Calculated properties

| Formula | Space group | Theory | Volume per atom [A^3/atom] |
|---|---|---|---|
| tin antimonide (SnSb4) | R-3m, no. 166 | rev-vdW-DF2 | 29.5 |